Crystal; Space group; System; Functional; Calculated energy band gap [eV]
ScCoGe (scandium cobalt germanide); -; (101̄0) surface slab, thickness ≈ 11 Å, indices referred to the ordered cell, Y substituted for the outermost Sc; PBEsol+DMFT; 0.00
NaGaO2; I-42d; (110) surface, 3.7 Å film; SCAN; 3.53
monoclinic Cs₅KH₄F₂; C2/m, monoclinic; -; HSE06; 3.86
Sb4In2Se3S5Cl2; P1; -; HSE06; 1.64
InSbSe2; R-3m; (10-10) surface, 12.0 Å film; TASK; 0.61
monoclinic intermetallic TiCo₂Al₅; P2/m, monoclinic; -; HSE06; 0.00
hexagonal Zr₄RuAlC₂ (zirconium ruthenium aluminum carbide); P6̄m2, hexagonal; (112̄0) surface plane, film thickness 4.9 Å; r²SCAN+SOC; 0.00
cubic Mg₄Se₃S; P4̄3m, cubic; -; HSE06; 3.73
monoclinic Sr₃Pd₂Ge₄ (strontium palladium germanide); C2/m, monoclinic; (110) surface plane, film thickness 7.8 Å; HISS; 0.00
hexagonal intermetallic Mg₃La₃Pd₂In; P6̄2m, hexagonal; (101̄0) surface plane, film thickness 19.6 Å; PBEsol; 0.00
orthorhombic SrCaPd₂O₆ (strontium calcium palladium oxide); Amm2, orthorhombic; -; DD-r²SCANH; 1.81
trigonal Sm₂O₂S; P3̄m1, trigonal; -; PBEsol; 0.00